DFT results

Within PBEsol+D3(BJ), rhombohedral InAlPAs (R3m, no. 160) ((0001) plane strained biaxially by +3%) is found to have a calculated minimum direct band gap of 0.805 eV. Within PBE, Pb2HfSnO6 (Pmm2) (+2% biaxial strain in the (010) plane) is found to have a calculated energy gap of 2.5 eV. tetragonal Cs2CuInBr6 (I4/mmm, no. 139) was studied in PBE, where its calculated minimum direct band gap equals 1.009 eV. Within PET-OMAD-S (machine-learned potential), monoclinic ordered In0.5Ga0.5Sb (Cm, no. 8) ((100) plane strained biaxially by -2.4%) is found to have a volume of 30 Å^3/atom. monoclinic ordered AlSe0.875S0.125 (Pm, no. 6) was studied in r²SCAN+D3(BJ), where its formation energy per atom equals -0.8 eV/atom. Within PBEsol, cubic dipotassium sodium hexafluoroaluminate (Fm-3m, no. 225) (+2% biaxial strain in (111), no Poisson relaxation) is found to have an average nearest-neighbor distance of 2.084 angstrom, a distance from sodium to the closest atom in its first coordination shell of 2.287 angstrom and a longest Na–X distance (X = first-shell neighbor) of 2.287 angstrom. monoclinic Zn3CdSn2O8 (Pm, no. 6) was studied in AM05, where its directionally averaged hole effective mass (harmonic mean) equals 1.218 m₀. Within LDA, SnPbO2 (P4mm) (-4.5% biaxial strain in the (001) plane) is found to have a volume of 17 Å^3/atom. MoTiS2Se2 (P3m1) was studied in optB86b-vdW, where its calculated energy gap equals 0.0 eV. rhombohedral GaB12C2 (R-3m, no. 166) (under uniaxial strain of +2.4% in the [0001] direction) was studied in PBE+D3 (remark: doubtful: the average over energy may be far from the value at the Fermi level itself, and can even change the other way), where its N(E) within ~0.4 eV of EF equals 0.128 states/eV per atom. Within PBEsol, GaAlAs2 (P3m1) (+2% biaxial strain in the (0001) plane) is found to have a cell length a of 4.091 angstrom, a unit cell dimension c of 6.543 angstrom, a theoretical density of 4.317 g/cm3, an average nearest-neighbor distance of 2.477 angstrom, a distance from gallium to the closest atom in its first coordination shell of 2.478 angstrom and a longest Ga–X distance (X = first-shell neighbor) of 2.497 angstrom. Within PET-MAD-S 1.6 (machine-learned potential), cubic Ti5SiN8 (F-43m, no. 216) ((001) plane strained biaxially by -1%) is found to have a volume of 10 Å^3/atom. Within SevenNet-0 (machine-learned potential), orthorhombic LiGaSSe (I212121, no. 24) is found to have a frequency of the lowest Γ-point optical mode (negative values denote imaginary frequencies) of 81.20 1/cm. RuSi (P63/mmc) (started as NiAs type) was studied in PBEsol, where its formation energy per atom equals -0.4 eV/atom. Experiment gives RuSi (phase not stated) a formation enthalpy of -84.5 kJ/mol (298 K). Within PBEsol, hexagonal Zr3Si3N8 (P-6, no. 174) is found to have a volume of 14 Å^3/atom. Within LDA, Pt2SSe3 (P21/m) is found to have a volume of 19 Å^3/atom.